Cs2UO2Br4 (P21/c) was studied in r²SCAN+rVV10, where its energy above hull (E_hull) equals 0.0 meV per atom, its E_coh equals 4.43 eV/atom, its calculated density equals 4.82 g/cm³ and its formation energy per atom including spin-orbit coupling equals -2.303 eV/atom.